DFT results

SnSi₅C₆ (P3m1, trigonal) was studied in PET-OMat-S (machine-learned potential) (remark: without LO-TO splitting), where its highest-frequency Γ mode without LO–TO splitting equals 919 1/cm. Within PET-OMat-S (machine-learned potential), Eu2Pd4AsP3 (Amm2) (remark: without LO-TO splitting) is found to have a highest-frequency Γ mode without LO–TO splitting of 377 1/cm. MgYAu2Cd2 (P-3m1) (+1.5% biaxial strain in the (0001) plane, other dimensions held) was studied in PET-MAD-S 1.6 (machine-learned potential) (remark: without LO-TO splitting), where its highest-frequency Γ mode without LO–TO splitting equals 223 1/cm. Sr₂Zn₃Al₅ (P4̄m2, tetragonal) was studied in PET-MAD-S 1.6 (machine-learned potential) (remark: without LO-TO splitting), where its highest-frequency Γ mode without LO–TO splitting equals 330 1/cm. Within r²SCAN, TiGaSi (Cmcm, orthorhombic) (at 9 GPa) (remark: without LO-TO splitting) is found to have a highest-frequency Γ mode without LO–TO splitting of 436 1/cm. Within GGA-PBEsol, K2SrIn (P4/mmm) (remark: without LO-TO splitting) is found to have a highest-frequency Γ mode without LO–TO splitting of 101 1/cm. Within rev-vdW-DF2, WTeCl₄ (P1̄, triclinic) (remark: without LO-TO splitting) is found to have a highest-frequency Γ mode without LO–TO splitting of 369 1/cm. CaRh₃SiGe (P6̄m2, hexagonal) was studied in HSE (remark: without LO-TO splitting), where its highest-frequency Γ mode without LO–TO splitting equals 396 1/cm.